First-principles data

R-3c Ga2O3(01-12) grown on Fm-3m SrO(100) was studied in r²SCAN+rVV10, where its work of separation W_sep equals 2.34 J/m², its shortest film–substrate distance equals 2.03 angstrom and its interfacial dipole equals 2.98 eV.
Within r²SCAN+rVV10, Pm-3m NbIr3(100) grown on Fm-3m CdO(100) (remark: this method failed a lab check: work of separation) is found to have a work of separation W_sep of 2.40 J/m².
Within r²SCAN with HSE06 band edges, TiFe on Ge(001) (remark: this method failed its lab check) is found to have an Ec − EF at the interface of 0.38 eV and an EF − Ev at the interface of 0.27 eV.
Within r²SCAN+rVV10 with HSE06 band edges, the R-3c Ga2O3(01-12)/I-42d CuBS2(101) heterojunction is found to have a valence band lineup (film measured from the substrate) of -2.21 eV and a conduction band lineup (film measured from the substrate) of -0.31 eV.
Within r²SCAN+rVV10, Fm-3m BaF2(111) grown on P-6m2 WN(0001) (remark: this method missed its lab check) is found to have a film's through-thickness static dielectric constant κ of 7.40.
Within r²SCAN+rVV10 with HSE06 band edges, the P-3m1 HfS2(0001)/R-3m Bi2Te2S(0001) heterojunction is found to have a valence band lineup (film measured from the substrate) of -1.45 eV.
Within r²SCAN+rVV10, F-43m BN(110) grown on P-6m2 WN(0001) (remark: this method missed its lab check) is found to have an out-of-plane static permittivity of the film's bulk crystal of 6.94 and a bulk ε∞ of the film material along the surface normal of 4.47.
Within r²SCAN, Si(001) contacted by HfSi, with interfacial Bi is found to have an interfacial energy γ of 1.97 J/m².
Si(001) contacted by ReO3 was studied in r²SCAN, where its interfacial energy γ equals -3.36 J/m².
the 4H-SiC–amorphous Ta0.7Al0.3O2.2 interface was studied in r²SCAN (remark: a learned potential made the glass), where its insulator density equals 5.950 g cm⁻³ and its ion-clamped dielectric constant of the insulator equals 3.362.
Within r²SCAN+rVV10 with HSE06 band edges, HfSSe/WSe2 bilayer (remark: this method failed a lab check: barrier for holes) is found to have a valence band lineup (bottom layer measured from the top layer) of 0.929 eV.
ZnSe(001) contacted by Ir was studied in r²SCAN with HSE06 band edges (remark: this method failed a lab check: a barrier's change between two contacts on one III–V crystal; this method failed a lab check: a barrier's change between two nitrides or other such compounds on Si or Ge), where its Ec − EF at the interface equals 1.57 eV and its EF − Ev at the interface equals 0.72 eV.
the Cu(110)–single-layer ZrS2 interface was studied in r²SCAN+rVV10 with HSE06 band edges (remark: this method failed a lab check: a barrier's change between two contacts, against spectra), where its Ec − EF at the interface equals 0.334 eV and its EF − Ev at the interface equals 1.652 eV.
Within r²SCAN, AlP(001) contacted by YB2 is found to have an interfacial energy γ of 0.55 J/m².
Within r²SCAN+rVV10, Fm-3m Au(111) grown on C2 BaTi2O5(001) (remark: this method failed a lab check: work of separation) is found to have a work of separation W_sep of 0.45 J/m².
Within r²SCAN+rVV10 with HSE06 band edges, Cmcm La3TaO7(110) on Fm-3m Li2Te(111) is found to have a valence band lineup (film measured from the substrate) of -1.63 eV and a conduction band lineup (film measured from the substrate) of 0.38 eV.